Computed values

uncovered Cu(111) substrate, one impact of a neutral 75 eV Ar atom, incident along the normal, aimed at a point 0.1 Å from the highest Cu atom, on a line that passes 0.10 Å from Cu at the top and 1.36 Å from Cu 2.1 Å below the top, slab at 0 K
functional: r2SCAN molecular dynamics
remark: not checked against measurements; the pseudopotentials make the closest collision's repulsion too high; one trajectory, not a mean
kinetic energy of the reflected Ar: 7.16 eV
share of its energy that the reflected Ar keeps: 9.5 %
exit angle of the reflected Ar (from the normal): 23 degrees
scattering angle of the reflected Ar (from its incident direction): 157 degrees

dangling bond on a germanium atom with two Ge and one O nearest neighbors, in the vicinity of the GeO2/Ge(001) interface, 0.9 Å into the Ge from interface 1, total charge 0, reaction: Ge-H + HF → Ge-F + H2
functional: hybrid DFT (HSE06)
remark: one path at one site in one model; not checked against measurements
forward barrier: 1.74 eV
reverse barrier: 1.69 eV
reaction energy (final less initial state): 0.05 eV

Mo2GaC MAX phase (P63/mmc), r2SCAN structure
functional: PBEsol + Boltzmann transport with a constant mean free path
remark: the same calculation in r2SCAN missed its lab check; the mean Hall coefficient's sign depends on the scattering that is assumed; so anisotropic that a polycrystal's value can lie far from the mean
ordinary weak-field Hall coefficient at 295 K (negative if electron-like) (field along a): -0.711 ×10⁻¹⁰ m³/C
ordinary weak-field Hall coefficient at 295 K (negative if electron-like) (field along c): 0.444 ×10⁻¹⁰ m³/C
ordinary weak-field Hall coefficient at 295 K (negative if electron-like) (averaged over directions): -0.326 ×10⁻¹⁰ m³/C

amorphous indium zinc oxide with an atomic In:Zn ratio of 1:3, O atom (bonded to 2 In and 2 Zn; 2.69 Å from the defect) at interstitial H (charge -1; as H on metal; nearest metals Zn at 1.7 Å, Zn at 1.8 Å, Zn at 2.5 Å, Zn at 2.6 Å and Zn at 3.0 Å)
functional: HSE06 on r2SCAN geometries
remark: such values missed their lab check; a learned potential made the glass; usually not the lowest form at this charge; includes a lasting rearrangement of the glass
quadrupole coupling C_Q of ¹⁷O: 1.06 MHz

H2O on fluorinated cubic bixbyite In2O3(111) with F_br at 3.4 nm⁻², coverage 0.56 per nm², intact
functional: r2SCAN+rVV10
net Bader charge on the adsorbate: 0.05 e
vacuum level shift on adsorption: -0.19 eV

gas-phase reaction NbI5 + H2O → NbI4(OH) + HI
functional: r2SCAN-D4//PBE0-D3(BJ)
remark: not checked against measurements
reaction enthalpy at 298 K: -3.7 kJ/mol

polar orthorhombic (Pca21) Hf0.5Zr0.5O2 with Y on 3.12% of the cation sites, Ga on 3.12% of the cation sites and compensating vacancies on 1.56% of the O sites, stress-free, one quasi-random Hf15Zr15YGaO63 cell, uniform polarization reversal with oxygen crossing the cation planes, through Pbcm
functional: HSE06 on r2SCAN+rVV10 geometries
remark: not checked against measurements
switching barrier: 165.7 meV per formula unit

gaseous MoCl5(SMe2)⁻, triplet, anion of: pentachloro(dimethyl sulfide)molybdenum
functional: ωB97X-D3(BJ)
Hirshfeld charge on the Mo atom: 0.48 e
least positive Hirshfeld charge on one Cl atom: -0.36 e
most positive Hirshfeld charge on one Cl atom: -0.27 e
Hirshfeld charge on the dimethyl sulfide ligand: 0.08 e
Hirshfeld spin population on the Mo atom: 1.62
lowest Hirshfeld spin population on one Cl atom: 0.04

gas-phase reaction AlCpI2 → AlCp + I2
functional: ωB97M(2)//PBE0-D3(BJ)
remark: the same calculation in ωB97M-V missed its lab check on main-group barriers; the saddle lies below the separated products; the program warned about an electronic state; a bond opens before this saddle, over an unknown barrier
activation enthalpy at 298 K (one step): 285.8 kJ/mol

Cu2O(100) with bridging OH at an areal density of 5.6/nm², standing in for copper's native oxide, reaction O-H* + AlMe3 → O-AlMe2* + CH4 (AlMe3 = trimethylaluminium), 1.43 nm² cell
functional: r2SCAN+rVV10
Bader charge of the reacting O atom at the transition state: -1.34 e
Bader charge of the reacting H atom at the transition state: 0.47 e
Bader charge of the reacting Al atom at the transition state: 2.43 e
Bader charge of the reacting C atom at the transition state: -0.65 e

KCu4S3 (No. 123), r2SCAN structure
functional: DFT (r2SCAN)
mean Fermi velocity: 2.89 ×10⁵ m/s

YNiP (No. 194)
functional: DFT (r2SCAN)
lattice constant a: 3.869 Å
lattice constant c: 15.597 Å

amorphous InGaZnO_x (In/Ga/Zn molar ratio 4/1/1), Ga atom (bonded to 4 O; to 5 O without the defect; 2.95 Å from the defect) at an O vacancy holding one H (charge -1; as H on metal; the missing O was bonded to 1 In and 2 Ga; nearest metals Zn at 1.7 Å, In at 1.8 Å, In at 2.3 Å, In at 2.4 Å and Ga at 3.5 Å)
functional: LAK on r2SCAN geometries
remark: such values missed their lab check; a learned potential made the glass; metals trap two of the electrons, and in HSE06 such forms are almost never as stable as charge +1
quadrupole coupling C_Q of ⁷¹Ga: 22.8 MHz

the gas-phase dissociative electron attachment e⁻ + CuCl(OH2) → Cu(OH2) + Cl⁻
functional: ωB97M-V//ωB97X-D3(BJ)
remark: not checked against measurements
thermochemical threshold energy at 0 K: 1.16 eV

gaseous RhH(PF3)4, name: hydridotetrakis(trifluorophosphine)rhodium
functional: binary-encounter-Bethe (BEB) theory on Hartree-Fock orbitals with an ωB97M-V threshold
remark: not checked against measurements; Hartree-Fock's electronic state may differ from DFT's
total electron-impact ionization cross section at 10 eV: 0.107 Å²
total electron-impact ionization cross section at 12 eV: 0.553 Å²
total electron-impact ionization cross section at 15 eV: 1.42 Å²
total electron-impact ionization cross section at 20 eV: 3.54 Å²
total electron-impact ionization cross section at 30 eV: 10.5 Å²
total electron-impact ionization cross section at 50 eV: 18.7 Å²

gaseous HOPO2OH
functional: ωB97M-V//ωB97X-D3(BJ)
remark: not checked against measurements
adiabatic electron affinity: 4.20 eV

a-HfO2 (6.7 OH/nm²), reaction C4H10N* + H2O → BuNH2 + OH* at a full inhibitor layer of butylamine (bound by BuNH2 + OH* → C4H10N* + H2O; 4.2 per nm²), 1.19 nm² cell, gas at 10 Pa
functional: transition-state theory on HSE06-D3(BJ)//r2SCAN+rVV10
remark: r2SCAN+rVV10 missed its lab check on layers' densities and losses; a higher saddle may lie on the way; a lower path may exist; an unconfirmed saddle; one patch of a glass that a learned potential made; with estimated vibrations
Arrhenius activation energy of the reaction from the adsorbed state (250 °C): 1.11 eV
log10 of the rate constant of the reaction from the adsorbed state in s⁻¹ (250 °C): 5.0
log10 of the reverse rate constant in s⁻¹ (250 °C): 6.4
log10 of the reaction probability per collision (250 °C): -4.9

(Zr_MoV_Te) pair in suspended monolayer 2H-MoTe2
functional: dielectric-dependent range-separated hybrid r2SCAN
most stable charge with Fermi level in mid gap: -1 e
highest stable charge: 1 e
lowest stable charge: -2 e

HfZrO4 (HZO) (No. 7), V(O)–Al(Zr) complex, polar orthorhombic phase, Hf and Zr in alternate (001) planes, charge -1, on the O site with 2 Hf at 2.12 to 2.24 Å and 2 Zr at 2.15 to 2.26 Å
functional: DFT (r2SCAN)
remark: the vacancy's electrons may be shared out unevenly
Bader charge of O (mean over 2 atoms 2.9 Å from the defect's centre): -1.35 e
Bader charge of Hf (one atom 3.0 Å from the defect's centre): 2.32 e
Bader charge of O (one atom 3.0 Å from the defect's centre): -1.41 e
Bader charge of O (one atom 3.1 Å from the defect's centre): -1.32 e
Bader charge of O (one atom 3.3 Å from the defect's centre): -1.36 e
Bader charge of O (one atom 3.5 Å from the defect's centre): -1.31 e

gas-phase reaction Co(Me-amd)3 → Co(Me-amd)2 + Me-amd, Me-amd: N,N'-dimethylacetamidinato
functional: a collision-limit estimate on ωB97M-V//PBE0-D3(BJ)
remark: not checked against measurements; the functionals disagree widely; a ground state's spin is unsure
log10 of an upper bound on the high-pressure rate constant in s⁻¹ (200 °C): 3.1
log10 of an upper bound on the high-pressure rate constant in s⁻¹ (300 °C): 6.4
log10 of an upper bound on the high-pressure rate constant in s⁻¹ (400 °C): 8.8

amorphous InGaZnO_x (In/Ga/Zn molar ratio 2/1/2), Zn atom (bonded to 4 O; to 5 O without the defect; 3.78 Å from the defect) at interstitial H (charge -1; as a hydroxyl; nearest metals Zn at 2.5 Å, In at 2.7 Å, Ga at 2.7 Å, Ga at 2.9 Å and Ga at 3.0 Å)
functional: HSE06 on r2SCAN geometries
remark: such values missed their lab check; a learned potential made the glass; it may ionize in a larger cell; metals trap two of the electrons, and in HSE06 such forms are almost never as stable as charge +1; includes a lasting rearrangement of the glass
quadrupole coupling C_Q of ⁶⁷Zn: 30.8 MHz

amorphous InGaZnO_x (In/Ga/Zn molar ratio 1/4/1), H atom (neighbours Ga at 1.56 Å (which has 3 O); nearest O at 2.76 and 2.77 Å) at an O vacancy holding two H (charge +2; as one H on metal and a hydroxyl; the missing O was bonded to 3 Ga; nearest metals Ga at 1.8 Å, Ga at 2.4 Å, Ga at 2.8 Å, Ga at 2.9 Å and Ga at 3.1 Å)
functional: HSE06 on r2SCAN geometries
remark: such values missed their lab check, which had only other elements; a learned potential made the glass
quadrupole coupling C_Q of ²H: 0.077 MHz
field-gradient asymmetry η: 0.06

gas-phase reaction MgCp(NH2) → MgCp + NH2
functional: a collision-limit estimate on r2SCAN-D4//PBE0-D3(BJ)
remark: not checked against measurements
log10 of an upper bound on the high-pressure rate constant in s⁻¹ (200 °C): -19.8
log10 of an upper bound on the high-pressure rate constant in s⁻¹ (300 °C): -13.5
log10 of an upper bound on the high-pressure rate constant in s⁻¹ (400 °C): -9.1

Co_2 cluster supported on a WS2 monolayer, unreacted with the surface
functional: HSE06+D3(BJ)//r2SCAN+rVV10
remark: the same calculation in r2SCAN+rVV10 missed its lab check; rests on an intact structure that is metastable against reacting with the surface
energy of the heaped or upright form less the flat-lying form: -0.14 eV

loss of one H atom from adsorbed CH2OH to the Ni(111) surface, leaving CHOH* and H*
functional: optB88-vdW//rev-vdW-DF2
remark: the same calculation in rev-vdW-DF2 missed its lab check
activation barrier from the adsorbed reactant: 0.48 eV

hydroxylated (0001) surface of wurtzite ZnO with 5.6 bridging OH groups per nm², C atom (in C6H6N; bonded to N and 2 C) of the adsorbed product of the step OH* + aniline → NHPh* + H2O, coverage 0.92 per nm²
functional: PBEsol ΔSCF on r2SCAN+rVV10 geometries
remark: the slab has an unscreened polarization field; the slab's own field lowers the top's lines by roughly 0.2 eV against the substrate's; the product may have lower forms
core-level C 1s binding energy (from the vacuum level of the adsorbate-free surface, calibrated to one measured line): 288.82 eV

the aqueous cleavage of the Si-N bond of Si(NH2)2-NH in the ring Si(NH2)2NH(SiH2NH)2 (a cluster model of silicon nitride) by water, 3 further explicit waters, in pure water, associative path
functional: ωB97M-V/SMD//B3LYP-D4
remark: this method missed its lab check; ωB97M-V's Si-N barriers are far below those from measured etch rates
gas-phase electronic part of the Gibbs energy barrier at 25 °C: 33.8 kJ/mol
continuum solvation part of the Gibbs energy barrier at 25 °C: -7.6 kJ/mol
zero-point part of the Gibbs energy barrier at 25 °C: 6.5 kJ/mol
thermal enthalpy part of the Gibbs energy barrier at 25 °C: -1.8 kJ/mol
entropic (-TΔS) part of the Gibbs energy barrier at 25 °C: 48.1 kJ/mol

the Nb adatom on Si-terminated C40 NbSi2(10-11), top atoms shifted to the lowest form found in the cut's own cell
functional: RPBE + transition-state theory with r2SCAN vibrations
remark: the same calculation in r2SCAN missed its lab check on pure metals' adatoms; its lowest form is Nb on Si's site plus Si adatom; a lower path may exist; this form of the face wouldn't be stable in equilibrium
log10 of the defect's own diffusion coefficient in cm²/s at 300 °C (across [010]): -17.1
log10 of the surface mass-transport diffusivity δD in cm³/s at 100 °C (across [010], stoichiometric crystal): -47.6
log10 of the surface mass-transport diffusivity δD in cm³/s at 300 °C (across [010], stoichiometric crystal): -34.4
log10 of the surface mass-transport diffusivity δD in cm³/s at 400 °C (across [010], stoichiometric crystal): -30.7

isolated neutral Ca–Lu diatomic system, lowest electronic state found, relative to the separate atoms
functional: scalar-relativistic CCSD(T)
remark: not checked against measurements; less sure, as one determinant describes the pair poorly
interaction energy (2.2 Å apart): 2.716 eV
interaction energy (2.4 Å apart): 1.564 eV

α-cristobalite SiO2(101) with 4.9 NH2 per nm², reaction NH2* + BuSH → SBu* + NH3 (BuSH = butanethiol), 1.63 nm² cell
functional: r2SCAN+rVV10
remark: not checked against measurements; the gaseous product is hardly bound there; the slab has a lower form; the surface is metastable, as it has a lower form
reaction energy (from the separated reactants to the adsorbed products): 0.04 eV

gas-phase DEA reaction LaCl2(SH) + e⁻ → LaCl(SH) + Cl⁻
functional: r2SCAN-D4//ωB97X-D3(BJ)
remark: not checked against measurements
thermochemical threshold energy at 0 K: 1.73 eV

Ni2Ga3 (No. 164), (10-11) top surface, current along [-12-10], single crystal with fully diffuse surfaces
functional: r2SCAN + a Boltzmann size-effect model
remark: not checked against measurements; its bulk resistivity comes from a calculation that missed its lab check
thin-film resistivity at 295 K (5 nm thick): 17.5 μΩ cm
thin-film resistivity at 295 K (10 nm thick): 12.1 μΩ cm
thin-film resistivity at 295 K (20 nm thick): 9.11 μΩ cm